C (Fd-3m), Be on C's site next to Sn on C's site, charge +1, spin 1/2, about Cs symmetry
functional: r²SCAN on HSE06 geometries
spin population summed over all Be atoms: 0.02 electrons
spin population summed over all C atoms: 0.96 electrons
spin population summed over all Sn atoms: 0.02 electrons

β-gallia, H–Be defect pair (Hᵢ–Be_Ga), net charge +1, electron spin 1/2, host Ga site with 4 bonds to O averaging 1.84 Å, symmetry close to C1
functional: r²SCAN on HSE06 geometries
spin population summed over all Be atoms: -0.01 electrons
spin population summed over all Ga atoms: -0.02 electrons
spin population summed over all H atoms: 0.00 electrons
spin population summed over all O atoms: 1.03 electrons